First-principles data

delafossite silver aluminum oxide (No. 166), Pt(Ag), site fraction 1/7 | r²SCAN | lattice parameter a: 2.873 Å | length of lattice vector c: 18.35 Å | average distance from the impurity site to the 2 nearest atoms: 2.056 Å | per-atom volume change ΔV/V0: -0.610 %
TiPt2SSe5 (No. 156), I(S), site fraction 1/4 | r²SCAN+D3(BJ) | lattice parameter a: 3.654 Å | length of lattice vector c: 16.92 Å | average distance from the impurity site to the 3 nearest atoms: 2.733 Å | per-atom volume change ΔV/V0: 2.361 %
Pd4Cu (No. 139), Zn(Cu), site fraction 1/5 | r²SCAN | lattice parameter a: 2.753 Å | length of lattice vector c: 18.87 Å | average distance from the impurity site to the 12 nearest atoms: 2.663 Å | per-atom volume change ΔV/V0: 0.365 %
La2O (No. 123), P(O), site fraction 1/8 | r²SCAN | lattice parameter a: 3.768 Å | length of lattice vector c: 5.182 Å | average distance from the impurity site to the 6 nearest atoms: 2.849 Å | per-atom volume change ΔV/V0: 6.233 %
AlSb (F-43m), Nb substituting for Al, 1 in 16 | r²SCAN | lattice parameter a: 6.196 Å | average distance from the impurity site to the 4 nearest atoms: 2.760 Å | per-atom volume change ΔV/V0: 0.928 %
ScPtCuSn (No. 216) | r²SCAN | lattice parameter a: 6.482 Å | density: 10.30 g cm⁻³ | average nearest-neighbor distance ⟨dNN⟩: 2.807 Å | average distance from Pt to its 8 nearest neighbors: 2.807 Å
Sr4In2Au6Sn7Ge (No. 121) | r²SCAN (remark: doubtful: the k-mesh, or the interpolation on it, may be too coarse) | lattice parameter a: 6.502 Å | length of lattice vector c: 23.98 Å
PtAu5Ag4 (No. 123), Ni(Ag) (site 1 of 2), site fraction 1/16 | r²SCAN | lattice parameter a: 2.870 Å | length of lattice vector c: 20.59 Å | average distance from the impurity site to the 12 nearest atoms: 2.837 Å | per-atom volume change ΔV/V0: -0.986 %
BaLaFeNbO6 (No. 82), N(O) (6-fold site), site fraction 1/24 | r²SCAN | lattice parameter a: 5.665 Å | length of lattice vector c: 8.211 Å | average distance from the impurity site to the 2 nearest atoms: 1.964 Å | per-atom volume change ΔV/V0: 0.555 %
Li2TiN2 (No. 164) | r²SCAN | lattice parameter a: 3.065 Å | length of lattice vector c: 5.373 Å
In2S3 (indium sulphide) (No. 141), Sb(S) (site 1 of 3), site fraction 1/24 | r²SCAN | lattice parameter a: 7.708 Å | length of lattice vector c: 33.03 Å | average distance from the impurity site to the 4 nearest atoms: 2.833 Å | per-atom volume change ΔV/V0: 1.986 %
WMo7 (R-3m) | r²SCAN | lattice parameter a: 8.916 Å | length of lattice vector c: 10.92 Å
WAlO4 (No. 12), Zn(Al), site fraction 1/8 | r²SCAN | lattice parameter a: 9.139 Å | unit-cell edge length b: 5.767 Å | length of lattice vector c: 4.574 Å | average distance from the impurity site to the 6 nearest atoms: 2.049 Å | per-atom volume change ΔV/V0: 1.404 %
MgCd2Zn2O5 (No. 8) | r²SCAN | lattice parameter a: 5.859 Å | unit-cell edge length b: 16.80 Å | length of lattice vector c: 3.335 Å
Si2Te2I (No. 2), Ge(Si) (next to 1 Si and 3 Te), site fraction 1/12 | rVV10 | lattice parameter a: 6.972 Å | unit-cell edge length b: 7.484 Å | length of lattice vector c: 7.805 Å | average distance from the impurity site to the 4 nearest atoms: 2.595 Å | per-atom volume change ΔV/V0: 0.392 %
Ti4Fe3Pd (P4/mmm), Al substituting for Fe (site 1 of 3), 1 in 12 | r²SCAN (remark: doubtful) | lattice parameter a: 4.315 Å | length of lattice vector c: 6.114 Å | average distance from the impurity site to the 8 nearest atoms: 2.693 Å | per-atom volume change ΔV/V0: 1.495 %